Calculated properties

[B3LYP-D4/C-PCM] the fifth intermediate in the aqueous cleavage of the Si-N bond of Si(OSiH3)(NH2)2-NHSiH3 (a cluster model of silicon oxynitride) by HF with H3O⁺, 3 further explicit waters, etchant at 1 mol/L, its parts already together, associative path; at this point: adduct: r(Si–N_leaving) = 1.943 angstrom, Si-F bond length (entering group) = 1.698 angstrom, angle between the newly formed bond and the leaving-group bond = 179 degrees